gaseous Li(MeCp), name: (methylcyclopentadienyl)lithium
functional: ωB97M-V without VV10//ωB97X-D3(BJ)
dipole moment: 3.74 D

non-crystalline Si₃N₄ with 4.3 surface NH₂ and 4.3 surface NH per square nanometer, reaction N-H* + MoCl5 → N-MoCl4* + HCl at a full inhibitor layer of methanesulfonic acid (bound by MeSO3H + NH2* → CH3SO3* + NH3; 3.4 per nm²), 1.16 nm² cell, gas at 10 Pa
functional: transition-state theory on HSE06-D3(BJ)//r²SCAN+rVV10
remark: not checked against measurements; an unconfirmed saddle; its edge-sharing tetrahedra may be unusually reactive; one patch of a glass that a learned potential made; the slab has a lower form; with estimated vibrations
log10 of the net rate per site in s⁻¹, ignoring competing reactions (250 °C): -13.4
log10 of the net rate per site in s⁻¹, ignoring competing reactions (400 °C): -10.9
log10 of the net rate per site in s⁻¹, ignoring competing reactions (550 °C): -9.3

wurtzite Al₀.₇₅Sc₀.₂₅N doped with 33.3% Ga on the cation sites, stress-free, one quasi-random Al20Ga16Sc12N48 cell, single domain
functional: DFT-PBEsol
remark: the same calculation in r2SCAN+rVV10 missed its lab check
piezoelectric constant d33: 12.4 pm/V
piezoelectric constant d31: -4.8 pm/V
piezoelectric constant d15: -3.3 pm/V
piezoelectric constant d33,f of a clamped film (along c): 7.57 pm/V

the aqueous cleavage of the Si-H bond of Si(OSiH3)(SiH3)2-H (a cluster model of silicon's native oxide) by OH⁻, 3 further explicit waters, etchant at 1 mol/L, associative path
functional: PBE0-D3(BJ)/SMD//B3LYP-D4
remark: this method missed its lab check; in ωB97M-V/SMD it lies below a neighboring minimum, so is no barrier from that side
Gibbs energy of the first transition state relative to the separated reactants (Si-O forms and H transfer, 25 °C): 36.9 kJ/mol

BaCu₂Ga in R3̄m, r2SCAN structure
functional: LAK + Boltzmann transport with a constant mean free path
remark: not checked against measurements
transverse orbital magnetoresistance Δρ/ρ (averaged over three axes, with field times mean free path at 100 T nm): 1.4 %
transverse orbital magnetoresistance Δρ/ρ (averaged over three axes, with field times mean free path at 1000 T nm): 44 %
longitudinal orbital magnetoresistance Δρ/ρ (averaged over three axes, with field times mean free path at 100 T nm): 0.42 %
longitudinal orbital magnetoresistance Δρ/ρ (averaged over three axes, with field times mean free path at 1000 T nm): 12 %

InGaZnO4 (R3m) with Si on 11.1% of the Ga sites (1.4×10²¹ cm⁻³), crystal with Ga and Zn in separate layers, periodic array of neutral dopants, at the undoped r2SCAN lattice, no spin-orbit coupling
functional: HSE06 on r²SCAN geometries
remark: this method missed its lab check
calculated change in the band gap on doping (between the host-like band edges): -0.131 eV

β-gallium oxide in C2/m, native oxygen interstitial (Oᵢ), charge 0, at a 3-fold site of O, C1 symmetry, local vibrational mode: the only one, mainly a stretch of O-O
functional: RPBE at r²SCAN's lattice
remark: its lab check passed, but had no case like this
harmonic wavenumber: 980 cm-1

surface reaction RhCl(PF₃)₂_ads → Rh(PF₃)₂_ads + Cl_ads on Rh(111) with 3.8 × 10¹⁴ cm⁻² of preadsorbed NH, 1.57 nm² cell
functional: harmonic transition-state theory on r²SCAN+rVV10//rev-vdW-DF2
remark: the same calculation in rev-vdW-DF2 missed its lab check on clean surfaces' barriers; the slab's lower magnetic state isn't used; may be too fast, as any rise to the separated fragments isn't counted
log10 of the reaction probability per collision from the gas (300 °C, if the layer doesn't block it): 0.0